Computed values

[N12] ZrNi₂Si₂ [I4/mmm], substitutional As on the Ni site (AsNi), 1 out of 10: electronic density of states near the Fermi level (within about 0.4 eV) = 0.437 states/eV per atom
[r²SCAN+D3(BJ)-ATM] Cr3Si-type Mo₃Sn, substitutional La on the Mo site (LaMo), 16.7% La-doped: electronic density of states near the Fermi level (within about 0.4 eV) = 0.708 states/eV per atom
[DFT-r2SCAN] Ti₄InN₂S [Amm2]: electronic density of states near the Fermi level (within about 0.4 eV) = 0.491 states/eV per atom
[DFT-HSE06] La₆IrCoPt₂ [R3]: electronic density of states near the Fermi level (within about 0.4 eV) = 0.629 states/eV per atom